Ru(EtCp)(dmpd) adsorbed on Ru(0001) precovered with 7.5 NH per nm², 1.59 nm² cell, dmpd: 2,4-dimethylpentadienyl by r2SCAN+rVV10//rev-vdW-DF2 (remark: the same calculation in rev-vdW-DF2 missed its lab check on clean surfaces; it binds differently on the clean surface) => weakening of adsorption relative to the clean surface (positive if weaker) 0.82 eV
MoCl4 adsorbed on Mo(110) precovered with 5.3 H per nm², 1.12 nm² cell by RPBE//rev-vdW-DF2 (remark: the same calculation in rev-vdW-DF2 missed its lab check on clean surfaces; it may split as it lands; an adsorbed state may be short-lived) => weakening of adsorption relative to the clean surface (positive if weaker) 0.04 eV